{"compound": "SrNb6O16", "space_group": "Amm2", "method": "r2SCAN+rVV10", "average electron effective mass [m_e]": 0.61}
{"compound": "InGa3Al4As8", "space_group": "C2", "method": "DFT (r2SCAN)", "average electron effective mass [m_e]": 0.13}
{"compound": "Al5PAs2Sb2", "space_group": "I-4m2", "system": "on the lattice of Ga5PAs2Sb2", "method": "hybrid DFT (HSE06)", "average electron effective mass [m_e]": 0.23}
{"compound": "CdGeNa2S4", "space_group": "#31", "method": "DFT (r2SCAN)", "average electron effective mass [m_e]": 0.29}